Calculated properties

Task: estimate the transition-state theory with Eckart tunneling on ωB97M-V//ωB97X-D3(BJ) result for the reaction of Ga(C2H5)3 with HBr to form Ga(C2H5)2Br and C2H6 in the gas phase (remark: this method missed its lab check on rates).
Answer: decadic logarithm of the fraction of reactive collisions in the infinite-pressure limit at 100 °C -5.3, decadic logarithm of the fraction of reactive collisions in the infinite-pressure limit at 200 °C -5.0, decadic logarithm of the fraction of reactive collisions in the infinite-pressure limit at 300 °C -4.8 and decadic logarithm of the fraction of reactive collisions in the infinite-pressure limit at 400 °C -4.7

Task: estimate the transition-state theory with Eckart tunneling on ωB97M-V//ωB97X-D3(BJ) result for the gas-phase protolysis Ta((CH3)3CN)(N(CH3)2)3 + N2H4 → Ta((CH3)3CN)(N(CH3)2)2(NH2NH) + HN(CH3)2 (remark: this method missed its lab check on rates).
Answer: decadic logarithm of the fraction of reactive collisions in the infinite-pressure limit at 100 °C -7.1, decadic logarithm of the fraction of reactive collisions in the infinite-pressure limit at 200 °C -6.9, decadic logarithm of the fraction of reactive collisions in the infinite-pressure limit at 300 °C -6.8 and decadic logarithm of the fraction of reactive collisions in the infinite-pressure limit at 400 °C -6.6